Computed values

formula	space group	system	theory	remark	result
hexagonal MoWS4	P-6m2, #187	Cl-for-S substitution (next to 3 W), substituted fraction x = 1/16	DFT (PBE)	doubtful	net magnetic moment of the simulation cell (spin only) 0.133 μB; maximum local spin moment 0.037 μB
monoclinic Cd5SSe4	Cm, #8	Sb-for-Cd substitution (site 2 of 5), substituted fraction x = 1/15	WC	doubtful: the moment doesn't fit the electron count, so bands are partly filled on this k-mesh	net magnetic moment of the simulation cell (spin only) 0.555 μB; maximum local spin moment 0.129 μB
trigonal AlSc2N3	P-3m1, #164	C-for-N substitution (next to 3 Al and 3 Sc), substituted fraction x = 1/12	HSE06 hybrid DFT	doubtful	net magnetic moment of the simulation cell (spin only) 0.250 μB; maximum local spin moment 0.079 μB
Ba2FeNbO6	P4/mmm	neutral O vacancy (next to 1 Fe and 1 Nb), 30-atom cell	HSEsol	not the ground state	net magnetic moment of the simulation cell (spin only) 13.64 μB; maximum local spin moment 3.965 μB
trigonal magnesium silicon nitride	P3m1, #156	neutral Si-site vacancy, 36 atoms/cell	DFT (PBEsol)	-	net magnetic moment of the simulation cell (spin only) 4 μB
monoclinic GeSi2O6	C2, #5	neutral Ge-site vacancy, 36 atoms/cell	DFT (PBE)	-	net magnetic moment of the simulation cell (spin only) 3.999 μB; maximum local spin moment 0.736 μB
wurtzite zinc selenide	P63mc, #186	Cu-for-Zn substitution, 8.33% Cu doping, +2% biaxial strain in the (0001) plane	DFT (PBEsol)	doubtful	net magnetic moment of the simulation cell (spin only) 0.433 μB; maximum local spin moment 0.120 μB
orthorhombic antimony sulfoiodide	Pnma, #62	Te-for-I substitution, substituted fraction x = 1/8	r2SCAN meta-GGA	-	net magnetic moment of the simulation cell (spin only) 1 μB; maximum local spin moment 0.414 μB
monoclinic NiNa2O2	C2/m, #12	Au-for-Ni substitution, substituted fraction x = 1/7	r2SCAN meta-GGA	-	net magnetic moment of the simulation cell (spin only) 1 μB; maximum local spin moment 0.414 μB
cubic potassium tantalate	-	neutral Ta-site vacancy, 40 atoms/cell	DFT (PBE)	doubtful: the moment doesn't fit the electron count, so bands are partly filled on this k-mesh	net magnetic moment of the simulation cell (spin only) 4.837 μB; maximum local spin moment 0.493 μB
hexagonal calcium hydride chloride	P63/mmc, #194	Se-for-Cl substitution, substituted fraction x = 1/8	DFT-LDA	doubtful: the moment doesn't fit the electron count, so bands are partly filled on this k-mesh	net magnetic moment of the simulation cell (spin only) 0.731 μB; maximum local spin moment 0.125 μB
monoclinic scandium tantalate	Pc, #7	neutral Ta-site vacancy, 24 atoms/cell	DFT (PBEsol)	-	net magnetic moment of the simulation cell (spin only) 3 μB; maximum local spin moment 0.538 μB
perovskite KNiF3	Pm-3m	Ba substituting for K, 12.5% Ba	DFT (PBEsol)	doubtful: the cells may be in different spin or electronic states, so their differences needn't come from the stated change	net magnetic moment of the simulation cell (spin only) 15 μB
triclinic magnesium metasilicate	P-1, #2	Cu-for-Mg substitution, substituted fraction x = 1/6	r2SCAN meta-GGA	-	net magnetic moment of the simulation cell (spin only) 1 μB; maximum local spin moment 0.700 μB
CsRbO	I-4m2	neutral Rb vacancy, under -0.5% of biaxial strain in the (001) plane, 24-atom cell	DFT (PBEsol)	-	net magnetic moment of the simulation cell (spin only) 1 μB; maximum local spin moment 0.132 μB
rhombohedral BiLiCl6	R-3, #148	Zn-for-Li substitution, substituted fraction x = 1/4	DFT (PBEsol)	doubtful: the moment doesn't fit the electron count, so bands are partly filled on this k-mesh	net magnetic moment of the simulation cell (spin only) 0.868 μB; maximum local spin moment 0.040 μB